r²SCAN predicts that LiLu$_2$AgMg$_8$S$_{12}$ (No. 10) has a formation energy of -1.69 eV/atom.

r²SCAN gives cubic FeS$_2$ a formation energy of -0.51 eV/atom. Experimentally, FeS2 (Pa-3) has a formation enthalpy of -178.2 kJ/mol, or -0.6156 eV/atom (pyrite, 298 K).

r²SCAN predicts that K$_6$AlAs$_2$ (No. 72) has a formation energy of -0.40 eV/atom.

r²SCAN predicts that AlZr$_3$N$_2$ (No. 194) has a formation energy of -1.44 eV/atom.

r²SCAN gives ThCr2Si2-type TlCo$_2$S$_2$ a formation energy of -0.38 eV/atom.

r²SCAN predicts that La2(SO4)(SeO3)2 (C2/c) has a formation energy of -2.16 eV/atom.

r²SCAN predicts that AgBiTi$_2$O$_6$ (No. 146) has a formation energy of -2.31 eV/atom.

r²SCAN predicts that CaAl2Si2O8 (P-3c1) has a formation energy of -3.25 eV/atom. Experimentally, CaAl2Si2O8 (P-1) has a formation enthalpy of -4223.7 kJ/mol (298 K).

vdW-DF-cx predicts that Sb2Te5 (R-3m) has a formation energy of 0.00 eV/atom.

HSE06 gives PtSnS (No. 198) a formation energy of -0.68 eV/atom.

r2SCAN+U predicts that MnAlF$_6$ (No. 2) has a formation energy of -3.30 eV/atom.

r2SCAN+rVV10 predicts that Sn$_3$As$_4$ (No. 215) has a formation energy of -0.07 eV/atom.

LDA predicts that Lu$_4$NiN$_3$ (No. 99) has a formation energy of -1.69 eV/atom.

r²SCAN gives Sc$_2$CuN (No. 129) a formation energy of -1.16 eV/atom.

r2SCAN+D4 predicts that AsTe$_2$ (No. 164) has a formation energy of 0.10 eV/atom.

r2SCAN+rVV10 gives BaCu$_3$S$_3$ (No. 194) (no spin) a formation energy of -0.81 eV/atom.